DFT results

electron-impact fragmentation of Rh(O)H gas into the cation RhH⁺ and the atomic anion O⁻; r²SCAN-D4//ωB97X-D3(BJ) (remark: not checked against measurements); reaction threshold energy from thermochemistry at 0 K: 11.36 eV
dissociative ionization of gas-phase HfF4(OH2) by electron impact to give HfF3(OH2)⁺ + F + 2e⁻; B2GP-PLYP-D3(BJ)//ωB97X-D3(BJ) (remark: not checked against measurements); reaction threshold energy from thermochemistry at 0 K: 13.13 eV
ionizing collision of an electron with a free CH2ClCH2Cl molecule producing CH2ClCHCl + H⁺ + 2e, parent molecule: 1,2-dichloroethane; PBE0-D3(BJ)//ωB97X-D3(BJ); reaction threshold energy from thermochemistry at 0 K: 17.57 eV
the gas-phase dissociative ionization e⁻ + BMe(OiPr) → BMe + OiPr⁺ (rearranged) + 2 e⁻; r²SCAN-D4//ωB97X-D3(BJ) (remark: not checked against measurements); reaction threshold energy from thermochemistry at 0 K: 10.65 eV
gas-phase dissociative ionization e⁻ + GaMe(NEt2) → GaMe⁺ + NEt2 + 2 e⁻; r²SCAN-D4//ωB97X-D3(BJ) (remark: not checked against measurements); reaction threshold energy from thermochemistry at 0 K: 9.27 eV
gas-phase dissociative electron attachment e⁻ + RuMe2 → RuMe + CH3⁻; r²SCAN-D4//ωB97X-D3(BJ) (remark: not checked against measurements); reaction threshold energy from thermochemistry at 0 K: 2.43 eV
gas-phase dissociative electron attachment e⁻ + Se(NH2)(OiPr) → Se(NH2)⁻ + OiPr; ωB97M-V//ωB97X-D3(BJ) (remark: not checked against measurements); reaction threshold energy from thermochemistry at 0 K: 0.94 eV
gas-phase dissociative ionization e⁻ + Ti(OMe)4(OH2) → Ti(OMe)3(OH2)⁺ + OCH3 + 2 e⁻; PBE0-D3(BJ)//ωB97X-D3(BJ) (remark: not checked against measurements); reaction threshold energy from thermochemistry at 0 K: 9.01 eV